DFT results

According to r2SCAN meta-GGA, Br2I4NbTl2 in I4/mmm has a near-Fermi-level density of states (DOS, window half-width ≈ 0.2 eV) of 0.701 states/eV per atom.
At the r2SCAN meta-GGA level, AuLi2 in Pnma shows a D_calc of 7.792 g/cc and a unit-cell parameter b of 4.161 Å.
At the SCAN+rVV10 level, Ba5O14V5 in P-3m1 (under an applied pressure of 8 GPa) shows a magnetic moment of 0.29 μB/atom.
At the DFT (PBEsol) level, PbSe2Sn in P4/mmm shows a formation enthalpy of -0.49 eV/atom.
At the r2SCAN meta-GGA level, Cl6GaY in R-3 (constrained to the BiGaCl6 lattice) shows a mh* (harmonic average over directions) of 2.552 m₀, a GH of 19.72 GPa, a Hill-averaged Young's modulus of 46.65 GPa, a C11 of 44.50 GPa and a C12 of 2.80 GPa.
According to HLE17, Cs2PdS2 in Immm (on the lattice of Cs2PdSe2) (remark: doubtful) has a mh* (harmonic average over directions) of 1.654 m₀.
According to DFT (PBEsol), ordered In0.75Ga0.25As0.5Sb0.5 in Pmm2 (ε_biax = +1.5% in the (001) plane) has a calculated band gap Eg of 0.00 eV.
At the DFT-LDA level, Na2CrO4 in R-3 (-0.5% biaxial strain in the (0001) plane) shows a calculated lowest direct bandgap of 2.902 eV.
At the mTASK level, C12H4Br4O2 in P2_1/c (under an applied pressure of 6 GPa) shows a calculated band gap Eg of 1.06 eV.
At the vdW-DF-cx level, Al2C2Ta in C2/m (C2/m ordering) (remark: doubtful: it includes the strain energy of another functional's geometry) shows a total-energy difference E − E(ordered C2/c) of 3.716 meV atom⁻¹.
According to MACE-MPA-0 (machine-learned potential), AuFe4Nb5 in P4/mmm has a compression modulus of 175 GPa.
At the HSE06 hybrid DFT level, cotunnite hafnia in Pnma (ε_biax = +1.5% in the (001) plane) shows a calculated band gap Eg of 4.98 eV. In the lab, HfO2 (phase not stated) shows a band gap of 5.6 eV (approximate, gate dielectric).